Simulation summary

| crystal | symmetry | method | calculated E_g (direct) [eV] |
|---|---|---|---|
| Fe3 Ga1 O6 | Pna2_1 | HSE06 hybrid DFT | 3.43 |